Calculated properties

[rSCAN] half-Heusler HfPtPb [F-43m]: directionally averaged hole effective mass (harmonic mean) = 0.268 m_e
[DFT-r2SCAN] Y2ScInN4 [Cmmm], -2.4% biaxial strain in the (001) plane: unit-cell edge length a = 6.534 Å, cell length b = 9.293 Å, unit cell dimension c = 3.415 Å, mass density = 6.305 g/cm³, average nearest-neighbor distance ⟨dNN⟩ = 2.300 Å, shortest N–X distance (X in the first shell) = 2.234 Å
[DFT-r2SCAN] MgAg₂TiSe₄ [I4̄]: unit-cell edge length a = 6.014 Å, unit cell dimension c = 11.53 Å, mass density = 4.808 g/cm³, average nearest-neighbor distance ⟨dNN⟩ = 2.488 Å, avg. distance from Ag to its 4 NNs = 2.660 Å
[DFT-HSE06] Li3AgCl4 [R3m]: softest optical mode frequency at q = 0 (negative if unstable) = 27.18 cm^-1
[OFR2] magnesium boron nitride [P4/mmm], +1.2% shear strain between [110] and [001]: E_strain = 0.098 meV atom⁻¹, shear stress σs = 0.217 GPa
[PET-OMAD-S (machine-learned potential)] CuAlBi [P63mc] (remark: without LO-TO splitting): maximum zone-center phonon frequency (no LO-TO splitting) = 245 cm^-1
[DFT-PBEsol] barium cyanamide [R3̄m], +0.5% biaxial strain in the (0001) plane: E_strain = 0.158 meV atom⁻¹, average in-plane stress (σxx + σyy)/2 (tensile > 0) = 0.365 GPa
[DFT-HSE06] Cd₇S₃SeTe₃ [R3m]: computed smallest valence-to-conduction band gap at the same k-point = 0.756 eV, directionally averaged hole effective mass (harmonic mean) = 0.312 m_e